GGA-PBEsol predicts that CaTiO$_3$ (perovskite, 8 f.u. cell, 6 Sr in place of Ca, 6 Hf in place of Ti) (P1, one SQS, σ$_{ij}$ = 0) (remark: not checked against measurements) has a highest zone-center optical phonon (40-atom cell, no LO-TO splitting) of 817 cm-1.